DFT results

B3LYP-D4/C-PCM gives the second intermediate in the aqueous cleavage of the Si-N bond of Si(NH2)2-NH in the ring Si(NH2)2NH(SiH2NH)3 (a cluster model of silicon nitride) by water (3 further explicit waters, in pure water, associative path; at this point: adduct) a r(Si–N_leaving) of 1.979 Å, a new Si–O bond length of 1.654 Å and an entering group–reaction centre–leaving group bond angle of 93 degrees. B3LYP-D4/C-PCM predicts that the fourth intermediate in the aqueous cleavage of the Si-N bond of SiF3-NHCH3 (a cluster model of SiCN) by water (helped by H3PO4) (3 further explicit waters, etchant at 1 mol/L, associative path; at this point: adduct) has a r(Si–N_leaving) of 1.920 Å, a new Si–O bond length of 1.661 Å and an entering group–reaction centre–leaving group bond angle of 89 degrees. ωB97X-D3(BJ) gives the transition state of the gas-phase ligand exchange Nb(N(CH3)2)5 + Si2H6 → NbH(N(CH3)2)4 + CH3N(CH3)SiH2SiH3 (singlet path) a Si···N separation in the nascent bond of 2.30 Å and a Mayer bond index for the forming Si-N bond of 0.30. B3LYP-D4/C-PCM gives the first intermediate in the aqueous cleavage of the Si-N bond of Si(OSiH3)3-NHSiH3 (a cluster model of silicon oxynitride) by HO2⁻ (keeping its O-O bond) (3 further explicit waters, etchant at 1 mol/L, associative path; at this point: adduct) a r(Si–N_leaving) of 1.727 Å. B3LYP-D4/C-PCM predicts that the third intermediate in the aqueous cleavage of the Si-N bond of SiF3-NHSi(CH3)3 (a cluster model of SiCN) by OH⁻ (3 further explicit waters, etchant at 1 mol/L, associative path; at this point: adduct) has a r(Si–N_leaving) of 2.020 Å, a new Si–O bond length of 1.594 Å and an entering group–reaction centre–leaving group bond angle of 92 degrees. B3LYP-D4/C-PCM gives the third transition state in the aqueous cleavage of the Si-N bond of Si(OH)3-NHSiH3 (a cluster model of silicon nitride) by OH⁻ (2 further explicit waters, etchant at 1 mol/L, associative path; at this point: Si-N breaks and H transfer) a r(Si–N_leaving) of 2.156 Å and a modulus of the imaginary frequency ω$_{i}$ of 781 cm⁻¹. ωB97X-D3(BJ) predicts that the gas-phase formation of SiH(NH$_{2}$)$_{3}$ and HCl from SiHCl(NH$_{2}$)$_{2}$ and NH$_{3}$ by protonolysis has a new Si–N bond length in the first product of 1.72 Å, a Mayer's bond order for the new silicon-nitrogen bond in the first-listed product of 1.16, a first product's Hirshfeld charge on silicon of 0.42 e, a length of the newly formed H–Cl bond in the second product of 1.28 Å and a H–Cl Mayer bond order in the second product (new bond) of 0.99. B3LYP-D4/C-PCM gives the intermediate in the aqueous cleavage of the Si-N bond of Si(OH)3-NHSiH3 (a cluster model of silicon nitride) by HF2⁻ (6 further explicit waters, etchant at 1 mol/L, associative path; at this point: adduct) a r(Si–N_leaving) of 1.984 Å, a new Si–F bond length of 1.709 Å and an entering group–reaction centre–leaving group bond angle of 177 degrees. B3LYP-D4/C-PCM predicts that the third transition state for cleavage of the Si–N bond in the SiCN cluster model SiF$_{3}$-NHSi(CH$_{3}$)$_{3}$ by HF$_{2}$⁻ in aqueous solution (3 further explicit waters, etchant at 1 mol/L, associative path; at this point: Si-O forms) has a r(Si–N_leaving) of 1.895 Å, a modulus of the imaginary frequency ω$_{i}$ of 66 cm⁻¹, an interatomic distance r(Si-O) for the developing bond of 3.198 Å and an entering group–reaction centre–leaving group angle of 85 degrees. B3LYP-D4/C-PCM gives the second intermediate species in Si–N bond rupture through attack of HF$_{2}$⁻ on Si(NHSiH$_{3}$)$_{2}$(OH)-NHSiH$_{3}$ (a molecular model of silicon nitride) in aqueous medium (3 further explicit waters, etchant at 1 mol/L, associative path; at this point: adduct) a r(Si–N_leaving) of 1.729 Å and an entering group–reaction centre–leaving group bond angle of 91 degrees. B3LYP-D4/C-PCM gives the fourth transition state in the aqueous cleavage of the Si-N bond of Si(NH2)F2-N(SiH3)2 (a cluster model of silicon nitride) by F⁻ with NH4⁺ (3 further explicit waters, etchant at 1 mol/L, its parts already together, associative path; at this point: H transfer) a r(Si–N_leaving) of 1.908 Å and a modulus of the imaginary frequency ω$_{i}$ of 1114 cm⁻¹. B3LYP-D4/C-PCM gives the seventh intermediate in the aqueous cleavage of the Si-N bond of Si(NH2)2-NH in the ring Si(NH2)2NH(SiH2NH)3 (a cluster model of silicon nitride) by water (helped by H3PO4) (3 further explicit waters, etchant at 1 mol/L, associative path; at this point: adduct) a r(Si–N_leaving) of 1.978 Å, a new Si–O bond length of 1.667 Å and an entering group–reaction centre–leaving group bond angle of 86 degrees. B3LYP-D4/C-PCM gives the third transition state in the aqueous cleavage of the Si-N bond of Si(NH2)2-NH in the ring Si(NH2)2NH(SiH2NH)3 (a cluster model of silicon nitride) by HF with H3O⁺ (3 further explicit waters, etchant at 1 mol/L, its parts already together, associative path; at this point: 3 H transfers) a r(Si–N_leaving) of 1.786 Å and a modulus of the imaginary frequency ω$_{i}$ of 456 cm⁻¹. B3LYP-D4/C-PCM gives the first saddle point on the aqueous acid-hydrolysis path with H$_{3}$O⁺ for Si-N bond cleavage in the SiCN model cluster Si(OH)$_{3}$-N(CH$_{3}$)SiH$_{3}$ (3 further explicit waters, etchant at 1 mol/L, associative path; at this point: Si-O forms) a r(Si–N_leaving) of 1.885 Å, a modulus of the imaginary frequency ω$_{i}$ of 126 cm⁻¹, an interatomic distance r(Si-O) for the developing bond of 2.330 Å and an entering group–reaction centre–leaving group angle of 176 degrees. ωB97X-D3(BJ) predicts that the product complex of the gas-phase ligand exchange Ta(N(CH3)2)5 + Si2H6 → TaH(N(CH3)2)4 + CH3N(CH3)SiH2SiH3 (singlet) has a Si–N separation for the bond created by the reaction of 1.79 Å and a Mayer bond order of the new Si–N bond made by the reaction of 0.91. B3LYP-D4/C-PCM predicts that the fifth intermediate in the aqueous cleavage of the Si-N bond of Si(NH2)2(OH)-N(SiH3)2 (a cluster model of silicon nitride) by HF2⁻ with NH4⁺ (3 further explicit waters, etchant at 1 mol/L, its parts already together, associative path; at this point: adduct) has a r(Si–N_leaving) of 2.031 Å.